{"compound": "quadruple perovskite Al₄Mn₃YO₁₂", "system": "zinc on the manganese site (Zn_{Mn}), sublattice concentration 1/6", "method": "LDA+U", "remark": "not the ground state; doubtful", "total spin magnetic moment of the cell [μ_B]": 19}
{"compound": "GdVO4", "space_group": "I41/amd", "system": "Cd substituting for Gd, 1 in 6", "method": "PBEsol", "total spin magnetic moment of the cell [μ_B]": 34, "maximum local spin moment [μ_B]": 6.802}
{"compound": "Zr3SnO8", "space_group": "P-43m", "system": "Ga substituting for Sn, 1 in 4", "method": "LDA", "total spin magnetic moment of the cell [μ_B]": 1, "maximum local spin moment [μ_B]": 0.084}
{"compound": "orthorhombic copper germanate", "space_group": "Pmma", "system": "magnesium on the copper site (Mg_{Cu}), doped with 25% magnesium", "method": "rVV10", "remark": "not the ground state", "total spin magnetic moment of the cell [μ_B]": 3, "maximum local spin moment [μ_B]": 0.650}
{"compound": "triclinic VHf₂Te₆", "space_group": "P1̄", "system": "indium on the vanadium site (In_{V}), sublattice concentration 1/4", "method": "HISS", "total spin magnetic moment of the cell [μ_B]": 5.346, "maximum local spin moment [μ_B]": 2.211}
{"compound": "rhombohedral TaLaBa₂O₆", "space_group": "R3̄", "system": "bismuth on the barium site (Bi_{Ba}), sublattice concentration 1/6", "method": "r2SCAN", "total spin magnetic moment of the cell [μ_B]": 1, "maximum local spin moment [μ_B]": 0.255}
{"compound": "YSc2In3N6", "space_group": "Cm", "system": "neutral N vacancy (next to 3 In, 2 Sc and 1 Y), 24-atom cell", "method": "PBEsol", "remark": "doubtful", "total spin magnetic moment of the cell [μ_B]": 0.002, "maximum local spin moment [μ_B]": 0.000}
{"compound": "orthorhombic sodium trithiophosphate (Na₃POS₃)", "space_group": "Cmc2₁", "system": "nitrogen on the oxygen site (N_{O}), sublattice concentration 1/4", "method": "PBEsol", "total spin magnetic moment of the cell [μ_B]": 1, "maximum local spin moment [μ_B]": 0.392}
{"compound": "trigonal Al₅InP₃Sb₃", "space_group": "P3m1", "system": "cadmium on the indium site (Cd_{In}), sublattice concentration 1/4", "method": "PBEsol", "remark": "doubtful: the moment doesn't fit the electron count, so bands are partly filled on this k-mesh", "total spin magnetic moment of the cell [μ_B]": 0.556, "maximum local spin moment [μ_B]": 0.073}
{"compound": "orthorhombic LiRbBr₂", "space_group": "Immm", "system": "neutral vacant lithium site (Va_{Li}), 40 atoms per supercell", "method": "v2-sregTM", "total spin magnetic moment of the cell [μ_B]": 1, "maximum local spin moment [μ_B]": 0.328}
{"compound": "cubic ZnRa₂TeO₆", "space_group": "Fm3̄m", "system": "gallium on the zinc site (Ga_{Zn}), sublattice concentration 1/4", "method": "r2SCAN", "remark": "doubtful", "total spin magnetic moment of the cell [μ_B]": 0.406, "maximum local spin moment [μ_B]": 0.048}
{"compound": "cubic MnMoWV", "space_group": "F4̄3m", "system": "antimony on the vanadium site (Sb_{V}), sublattice concentration 1/8", "method": "PBEsol", "remark": "doubtful: the moment doesn't fit the electron count, so bands are partly filled on this k-mesh", "total spin magnetic moment of the cell [μ_B]": 0.803, "maximum local spin moment [μ_B]": 0.171}
{"compound": "monoclinic pentavanadium octasulfide (V₅S₈)", "space_group": "C2/m", "system": "tellurium on the sulfur site (Te_{S}) (site 2 of 3), sublattice concentration 1/16", "method": "r2SCAN", "remark": "doubtful: the moment doesn't fit the electron count, so bands are partly filled on this k-mesh", "total spin magnetic moment of the cell [μ_B]": 6.535, "maximum local spin moment [μ_B]": 1.882}
{"compound": "rhombohedral CuK₂Rb₃Sb₂", "space_group": "R3̄m", "system": "calcium on the rubidium site (Ca_{Rb}) (next to 3 Cu, 4 K, 4 Rb and 3 Sb), sublattice concentration 1/12", "method": "r2SCAN", "remark": "doubtful: the moment doesn't fit the electron count, so bands are partly filled on this k-mesh", "total spin magnetic moment of the cell [μ_B]": 0.885, "maximum local spin moment [μ_B]": 0.148}
{"compound": "rock-salt CaO", "space_group": "Fm-3m", "system": "Pd substituting for Ca, 1 in 16", "method": "r2SCAN", "total spin magnetic moment of the cell [μ_B]": 2, "maximum local spin moment [μ_B]": 1.278}
{"compound": "tetragonal Sr₅SSe₄", "space_group": "I4/mmm", "system": "neutral vacant selenium site (Va_{Se}) (site 1 of 2), 30 atoms per supercell", "method": "r2SCAN", "total spin magnetic moment of the cell [μ_B]": 0.000, "maximum local spin moment [μ_B]": 0.000}
{"compound": "Na2RuF6", "space_group": "P-31m", "system": "neutral Na vacancy, 27-atom cell", "method": "HSE03", "total spin magnetic moment of the cell [μ_B]": 7, "maximum local spin moment [μ_B]": 1.546}
{"compound": "RuAgBi2O6", "space_group": "R3", "system": "neutral O vacancy (site 1 of 2), 30-atom cell", "method": "r2SCAN", "total spin magnetic moment of the cell [μ_B]": 7, "maximum local spin moment [μ_B]": 1.593}
{"compound": "B2 potassium fluoride", "system": "oxygen on the fluorine site (O_{F}), sublattice concentration 1/16", "method": "HLE17", "total spin magnetic moment of the cell [μ_B]": 1, "maximum local spin moment [μ_B]": 0.785}
{"compound": "cubic Al₂Nb₃C", "space_group": "P4₁32", "system": "manganese on the niobium site (Mn_{Nb}), sublattice concentration 1/12", "method": "revTPSS", "remark": "doubtful: the moment doesn't fit the electron count, so bands are partly filled on this k-mesh", "total spin magnetic moment of the cell [μ_B]": 2.443, "maximum local spin moment [μ_B]": 2.656}
{"compound": "rhombohedral CrRbSe₂", "space_group": "R3m", "system": "neutral copper interstitial (Cuᵢ), 28 atoms per supercell", "method": "r2SCAN", "total spin magnetic moment of the cell [μ_B]": 22, "maximum local spin moment [μ_B]": 3.328}
{"compound": "monoclinic ZnHgCd₂Te₄", "space_group": "Pm", "system": "neutral vacant mercury site (Va_{Hg}), 32 atoms per supercell", "method": "r2SCAN", "remark": "doubtful: the moment doesn't fit the electron count, so bands are partly filled on this k-mesh", "total spin magnetic moment of the cell [μ_B]": 0.752, "maximum local spin moment [μ_B]": 0.108}
{"compound": "tetragonal Cu₂CaGeS₄", "space_group": "I4̄2m", "system": "chlorine on the sulfur site (Cl_{S}), sublattice concentration 1/16", "method": "r2SCAN", "total spin magnetic moment of the cell [μ_B]": 1, "maximum local spin moment [μ_B]": 0.176}
{"compound": "trigonal Cd₂Mg₂S₃Te", "space_group": "P3m1", "system": "antimony on the tellurium site (Sb_{Te}), sublattice concentration 1/4", "method": "PBEsol", "remark": "doubtful: the moment doesn't fit the electron count, so bands are partly filled on this k-mesh", "total spin magnetic moment of the cell [μ_B]": 0.556, "maximum local spin moment [μ_B]": 0.145}